Calculated properties

(110)-oriented kesterite-type Cu₂ZnSiS₄ surface; DFT-r2SCAN; γ_surf 0.71 J/m2
(114)-oriented NbV₇F₁₆ surface [Immm, no. 71]; r2SCAN+U; γ_surf 0.89 J/m2